DFT results

We ran r2SCAN meta-GGA on an O atom (bonded to 2 In and 2 Zn; 3.02 Å from the defect) at an O vacancy holding one H (charge +1; as H on metal; the missing O was bonded to 2 In and 1 Zn; nearest metals In at 2.0 Å, In at 2.1 Å, Zn at 2.2 Å, Zn at 3.1 Å and Ga at 3.2 Å) in underdense amorphous InGaZnO4 of density 5.24 g/cm³ (remark: such values missed their lab check; a learned potential made the glass; the sign means little, as η is near 1) and found that its quadrupole coupling C_Q of ¹⁷O is -3.98 MHz and its field-gradient asymmetry η is 0.91.